Calculated properties

orthorhombic yttrium rhodium oxide (YRhO3) [Cmcm] / DFT (r2SCAN) / minimum Rh–O interatomic distance: 2.02 Å / minimum Y–O interatomic distance: 2.23 Å
hexagonal titanium copper aluminum carbide (Ti4CuAlC2) [P-6m2] / DFT (r2SCAN) / minimum Ti–C interatomic distance: 2.10 Å / minimum Ti–Cu interatomic distance: 2.74 Å / minimum Ti–Al interatomic distance: 2.88 Å
orthorhombic intermetallic Zr2RhAl [Amm2] / DFT (r2SCAN) / minimum Rh–Al interatomic distance: 2.69 Å / minimum Zr–Rh interatomic distance: 2.76 Å
monoclinic rubidium cadmium vanadium bromide (RbCdVBr6) [C2] / r2SCAN+U+rVV10 / minimum V–Br interatomic distance: 2.54 Å / minimum Cd–Br interatomic distance: 2.75 Å / minimum Rb–Br interatomic distance: 3.36 Å
orthorhombic intermetallic SrNiIn3 [Pnma] / DFT (r2SCAN) / minimum Ni–In interatomic distance: 2.59 Å / minimum Sr–In interatomic distance: 3.33 Å
orthorhombic intermetallic SrPt6Au6 [Immm] / DFT (r2SCAN) / shortest Pt–Pt bond length: 2.70 Å / minimum Pt–Au interatomic distance: 2.74 Å / minimum Sr–Au interatomic distance: 3.08 Å
monoclinic Ga2SbOCl7 [P21/m] / r2SCAN+rVV10 / minimum Ga–O interatomic distance: 1.88 Å / minimum Sb–O interatomic distance: 2.04 Å / minimum Ga–Cl interatomic distance: 2.14 Å / minimum Sb–Cl interatomic distance: 2.33 Å
monoclinic calcium yttrium arsenide (CaY3As4) [P2/c] / r2SCAN+rVV10 / minimum Y–As interatomic distance: 2.87 Å / minimum Ca–As interatomic distance: 2.95 Å
orthorhombic strontium copper vanadium oxide (SrCuV2O7) [Pnma] / DFT (r2SCAN) / minimum V–O interatomic distance: 1.61 Å / minimum Cu–O interatomic distance: 1.93 Å / minimum Sr–O interatomic distance: 2.53 Å
tetragonal sodium barium hydride (NaBaH) [P4/nmm] / r2SCAN+rVV10 / minimum Ba–H interatomic distance: 2.64 Å / shortest Na–Na bond length: 3.58 Å
rhombohedral V2CS2 [R-3m] / r2SCAN+rVV10 / minimum V–C interatomic distance: 2.07 Å / minimum V–S interatomic distance: 2.35 Å
orthorhombic cesium manganese chloride (Cs2Mn2Cl7) [Cmmm] / r2SCAN+U+rVV10 / minimum Mn–Cl interatomic distance: 2.30 Å / minimum Cs–Cl interatomic distance: 3.72 Å